| compound | symmetry | functional | result |
|---|---|---|---|
| trigonal ordered Mg0.5Zn0.5O | P3m1, #156 | PBE | lattice constant a 3.298 Å; c lattice constant 5.203 Å; ρ 4.122 g/cc; mean distance to the closest neighbouring atom 1.995 Å; minimum nearest-neighbour distance 1.985 Å |
| ScVSi2S2 | P4mm | PBEsol | lattice constant a 3.418 Å; c lattice constant 7.669 Å; ρ 4.006 g/cc; mean distance to the closest neighbouring atom 2.504 Å; mean interatomic distance between scandium and its 9 nearest neighbouring atoms 2.702 Å |
| orthorhombic ordered Ba0.5Sr0.5ZnOS | Amm2, #38 | PBEsol | lattice constant a 5.952 Å; b 3.852 Å; c lattice constant 12.56 Å; ρ 5.211 g/cc; mean distance to the closest neighbouring atom 2.246 Å; minimum nearest-neighbour distance 1.967 Å |
| orthorhombic Zr2NbMoN4 | Pmm2, #25 | LDA | lattice constant a 3.005 Å; b 5.463 Å; c lattice constant 5.210 Å |